DFT results

With r2SCAN, we obtain for Hf3Pt4Bi4 in I-42m a shortest Hf–Pt bond length of 2.69 angstrom and a shortest Pt–Bi bond length of 2.76 angstrom. With r2SCAN+U, we obtain for CuNpO4 in P21/c a shortest Np–O bond length of 1.88 angstrom and a shortest Cu–O bond length of 1.93 angstrom.